{"formula": "YPd2Ge2", "sg": "P4/nmm", "xc": "r²SCAN", "N(EF) [per eV per atom]": 0.48}
{"formula": "Er5Pd2In4", "sg": "Pbam", "xc": "r²SCAN", "N(EF) [per eV per atom]": 0.56}